Calculated properties

amorphous InGaZnO4 of low density (4.75 g/cm³), In atom (neighbours O at 2.12, 2.16, 2.18 and 2.31 Å; nearest metal Ga at 3.01 Å; 2.99 Å from the defect) with the most spin in its sphere at an O vacancy holding one H (charge 0; as H on metal; the missing O was bonded to 3 In; nearest metals In at 2.3 Å, In at 2.3 Å, In at 3.0 Å, Zn at 3.2 Å and Ga at 3.2 Å) / LAK on r2SCAN geometries (remark: a learned potential made the glass; this form is never the stable one in HSE06) / net s spin on the atom (in its PAW sphere): 0.183 electrons / net p spin on the atom (in its PAW sphere): 0.083 electrons / net d spin on the atom (in its PAW sphere): -0.003 electrons
In-Ga-Zn oxide (amorphous, 4:2:3 metal atomic ratio), H atom (neighbours Zn at 1.58 Å (which has 3 O), Ga at 1.79 Å (4 O); nearest O at 2.39 and 2.56 Å) at an O vacancy with one H 3.1 Å away (charge 0; as H on metal; the missing O was bonded to 1 In, 1 Ga and 2 Zn; the metals nearest to the vacant site are Zn at 1.9 Å, In at 2.2 Å, In at 2.4 Å, Ga at 2.7 Å and Ga at 3.4 Å) / r2SCAN (remark: a learned potential made the glass; it may ionize in a larger cell; this form is never the stable one in HSE06) / net s spin on the atom (in its PAW sphere): 0.006 electrons
amorphous gallium zinc oxide with an atomic Ga:Zn ratio of 5:1, Ga atom (neighbours O at 1.83, 1.84, 1.86 and 1.87 Å; nearest metal Ga at 3.06 Å; 2.59 Å from the defect) at interstitial H (charge 0; as unbonded H; nearest metals Zn at 2.4 Å, Ga at 2.6 Å, Ga at 2.7 Å, Ga at 2.7 Å and Ga at 2.8 Å) / HSE06 on r2SCAN geometries (remark: a learned potential made the glass; this form is never the stable one in HSE06) / net s spin on the atom (in its PAW sphere): -0.002 electrons / net p spin on the atom (in its PAW sphere): -0.002 electrons / net d spin on the atom (in its PAW sphere): 0.001 electrons
amorphous In-Ga-Zn oxide (In:Ga:Zn = 3:2:1), O atom (neighbours Ga at 1.85 Å (which has 3 O), Ga at 1.92 Å (4 O), Zn at 2.48 Å (5 O), In at 2.49 Å (6 O); 2.53 Å from the defect) at an O vacancy with one H 3.4 Å away (charge 0; as H on metal; the missing O was bonded to 2 In and 2 Ga; the metals nearest to the vacant site are Ga at 1.9 Å, In at 2.0 Å, Zn at 2.2 Å, Ga at 2.9 Å and Zn at 3.7 Å) / r2SCAN (remark: a learned potential made the glass; this form is never the stable one in HSE06) / net s spin on the atom (in its PAW sphere): 0.005 electrons / net p spin on the atom (in its PAW sphere): 0.058 electrons
amorphous indium gallium oxide with an atomic In:Ga ratio of 2:1, In atom (neighbours O at 2.05, 2.07, 2.25, 2.33, 2.42 and 2.45 Å; nearest metal Ga at 3.09 Å; 3.94 Å from the defect) at an O vacancy (charge +1; the missing O was bonded to 2 In and 1 Ga; nearest metals Ga at 1.8 Å, In at 2.1 Å, In at 2.3 Å, In at 3.2 Å and Ga at 3.3 Å) / HSE06 on r2SCAN geometries (remark: a learned potential made the glass; the structure isn't a minimum in HSE06; it may ionize in a larger cell; this form is never the stable one in HSE06) / net s spin on the atom (in its PAW sphere): 0.006 electrons / net p spin on the atom (in its PAW sphere): 0.000 electrons / net d spin on the atom (in its PAW sphere): 0.000 electrons
amorphous In-Ga-Zn oxide (In:Ga:Zn = 2:1:1), In atom (neighbours O at 2.08, 2.10, 2.12 and 2.38 Å; nearest metal Ga at 3.13 Å; 1.92 Å from the defect) with the most spin in its sphere at an O vacancy with one H 2.3 Å away (charge 0; as H on metal; the missing O was bonded to 4 In; the metals nearest to the vacant site are In at 1.9 Å, In at 2.3 Å, In at 2.6 Å, In at 2.8 Å and In at 3.5 Å) / r2SCAN (remark: a learned potential made the glass; this form is never the stable one in HSE06) / net s spin on the atom (in its PAW sphere): 0.107 electrons / net p spin on the atom (in its PAW sphere): 0.085 electrons / net d spin on the atom (in its PAW sphere): 0.004 electrons
amorphous indium gallium oxide with an atomic In:Ga ratio of 1:5, Ga atom (neighbours O at 1.79, 1.88 and 1.90 Å; nearest metal Ga at 2.96 Å; 2.49 Å from the defect) with the most spin in its sphere at an O vacancy holding one H (charge 0; as H on metal; the missing O was bonded to 4 Ga; nearest metals Ga at 1.9 Å, Ga at 2.1 Å, Ga at 2.5 Å, Ga at 2.5 Å and Ga at 2.6 Å) / r2SCAN (remark: a learned potential made the glass; it may ionize in a larger cell; this form is never the stable one in HSE06) / net s spin on the atom (in its PAW sphere): 0.128 electrons / net p spin on the atom (in its PAW sphere): 0.116 electrons / net d spin on the atom (in its PAW sphere): 0.009 electrons
amorphous indium gallium oxide with an atomic In:Ga ratio of 1:1, Ga atom (neighbours O at 1.85, 1.86 and 1.86 Å; nearest metal Ga at 3.05 Å; 1.95 Å from the defect) with the most spin in its sphere at an O vacancy holding one H (charge 0; as H on metal; the missing O was bonded to 2 In and 1 Ga; nearest metals Ga at 2.0 Å, In at 2.0 Å, In at 2.1 Å, In at 3.7 Å and Ga at 3.7 Å) / LAK on r2SCAN geometries (remark: a learned potential made the glass; it may ionize in a larger cell; this form is never the stable one in HSE06) / net s spin on the atom (in its PAW sphere): 0.151 electrons / net p spin on the atom (in its PAW sphere): 0.106 electrons / net d spin on the atom (in its PAW sphere): 0.003 electrons
In-Ga-Zn oxide (amorphous, 1:4:1 metal atomic ratio), In atom (neighbours O at 2.11, 2.13, 2.16, 2.23, 2.24 and 2.27 Å; nearest metal Ga at 3.03 Å; 5.25 Å from the defect) at an O vacancy (charge +1; the missing O was bonded to 2 Ga and 1 Zn; nearest metals Ga at 1.7 Å, Ga at 2.5 Å, Zn at 2.6 Å, Ga at 2.9 Å and Ga at 3.5 Å) / LAK on r2SCAN geometries (remark: a learned potential made the glass; it may ionize in a larger cell; this form is never the stable one in HSE06) / net s spin on the atom (in its PAW sphere): 0.003 electrons / net p spin on the atom (in its PAW sphere): 0.001 electrons / net d spin on the atom (in its PAW sphere): 0.000 electrons
amorphous gallium zinc oxide with an atomic Ga:Zn ratio of 1:5, Zn atom (neighbours O at 1.92, 1.99 and 2.03 Å; H at 1.71 Å; nearest metal Zn at 2.93 Å; 1.71 Å from the defect) at an O vacancy holding one H (charge 0; as H on metal; the missing O was bonded to 5 Zn; nearest metals Zn at 2.0 Å, Zn at 2.2 Å, Zn at 2.2 Å, Zn at 2.4 Å and Zn at 2.5 Å) / LAK on r2SCAN geometries (remark: a learned potential made the glass; it may ionize in a larger cell; this form is never the stable one in HSE06) / net s spin on the atom (in its PAW sphere): 0.003 electrons / net p spin on the atom (in its PAW sphere): 0.006 electrons / net d spin on the atom (in its PAW sphere): 0.002 electrons
amorphous Ga2O3, O atom (neighbours Ga at 1.84 Å (which has 4 O), Ga at 1.92 Å (5 O), Ga at 1.98 Å (3 O); 3.33 Å from the defect) at an O vacancy holding one H (charge 0; as H on metal; the missing O was bonded to 3 Ga; nearest metals Ga at 1.7 Å, Ga at 2.5 Å, Ga at 2.7 Å, Ga at 3.2 Å and Ga at 3.7 Å) / HSE06 on r2SCAN geometries (remark: a learned potential made the glass; this form is never the stable one in HSE06) / net s spin on the atom (in its PAW sphere): 0.010 electrons / net p spin on the atom (in its PAW sphere): 0.050 electrons
amorphous indium zinc oxide with an atomic In:Zn ratio of 2:1, In atom (neighbours O at 2.14, 2.14, 2.21, 2.23, 2.26 and 2.29 Å; nearest metal Zn at 3.02 Å; 4.92 Å from the defect) at an O vacancy with one H 3.3 Å away (charge 0; as H on metal; the missing O was bonded to 1 In and 2 Zn; the metals nearest to the vacant site are In at 2.0 Å, In at 2.0 Å, In at 2.6 Å, In at 2.7 Å and In at 3.8 Å) / HSE06 on r2SCAN geometries (remark: a learned potential made the glass; it may ionize in a larger cell; this form is never the stable one in HSE06) / net s spin on the atom (in its PAW sphere): 0.003 electrons / net p spin on the atom (in its PAW sphere): 0.002 electrons / net d spin on the atom (in its PAW sphere): 0.001 electrons
In-Ga-Zn oxide (amorphous, 2:1:3 metal atomic ratio), O atom (neighbours Zn at 1.94 Å (which has 4 O), Zn at 2.00 Å (4 O), In at 2.11 Å (5 O), In at 2.44 Å (4 O); 3.03 Å from the defect) at an O vacancy with one H 3.0 Å away (charge 0; as H on metal; the missing O was bonded to 2 In and 2 Zn; the metals nearest to the vacant site are In at 1.8 Å, Zn at 2.1 Å, Zn at 2.1 Å, Zn at 2.5 Å and Zn at 3.4 Å) / LAK on r2SCAN geometries (remark: a learned potential made the glass; the structure isn't a minimum in HSE06; this form is never the stable one in HSE06) / net s spin on the atom (in its PAW sphere): 0.005 electrons / net p spin on the atom (in its PAW sphere): 0.057 electrons